Simulation summary

Q: What does DD-PBE0 on HSE06 geometries give for Y on Hf's site next to a vacancy of O in HfO2 in Pca21 (charge 0, spin 1/2, on the O site with 3 Hf at a mean 2.10 Å, about C1 symmetry, nucleus: Hf with 7 O at 2.04 to 2.26 Å, 3.51 Å from the atom with the most spin) (remark: hardly checked against measurements for such a metal; the electron may be partly the host's own; the orbital term is left out, and may be large; the isotropic part lacks core polarization)?
A: The isotropic ¹⁷⁷Hf hyperfine coupling a is 20.2 MHz and the axial ¹⁷⁷Hf hyperfine coupling b (A∥ = a + 2b) is 0.59 MHz.